DFT results

Crystal; Space group; System; Functional; Remark; Result; measured
LaAuGa6; P4/mmm; -; r2SCAN-L; -; formation energy -0.43 eV per atom; -
Co2FeAl; Fm-3m; uniaxial strain ∥ [111]: -1.5%; r2SCAN; -; lowest optical phonon at the zone centre (negative if imaginary) 254.7 cm⁻¹; -
Cu2HgIn2Se3S2; Cm; -; SCAN; doubtful: it includes the strain energy of another functional's geometry; energy of mixing from Cu2HgIn2S5 and Cu2HgIn2Se5 in the Cm structure 0.422 meV/atom; -
Cs2NaInI4; P2/m; -; r2SCAN+SOC; doubtful: it includes the strain energy of another functional's geometry; formation energy -1.46 eV per atom; -
ZrCoNiSi2; I-4m2; -; SCAN; -; magnetic moment 0.27 μB per atom; -
Ag2GeTe3; Cmc2_1; -; PET-OMat-S (machine-learned potential); -; "lowest optical phonon at the zone centre (negative if imaginary) 18.25 cm⁻¹; mean lattice thermal conductivity at 300 K 0.731 W/(m K); mean lattice thermal conductivity at 300 K with a single isotope of each element 0.733 W/(m K)"; -
MoN2F4; P-1; under 2 GPa; rVV10; -; largest spin moment on one atom 1.198 μB; -
Rb2CAs2; C2/m; -; PBEsol; doubtful; electron effective mass 1.03 electron masses; -
ordered Rb0.5K0.5Sr0.75Ca0.25Sb; Fmm2; -; r2SCAN+D3(BJ); -; volume 42.9 Å³ per atom; -
YSi; P21/m; -; BEEF-vdW; -; calculated band gap 0.00 eV; YSi (Cmcm): band gap 0 eV (metallic, no gap)
YScBi2O8; P2; -; MACE-MPA-0 (machine-learned potential); -; "transverse speed of sound in a polycrystal 2.722 km/s; elastic Debye temperature 376.9 K"; -
cubic vacancy-ordered double perovskite Rb2TeI6; -; constrained to the Cs2TeI6 lattice; EV93; -; "mean electronic relative permittivity 4.551; long-wavelength refractive index (mean over directions) 2.133; birefringence (extraordinary less ordinary index) 0.000"; -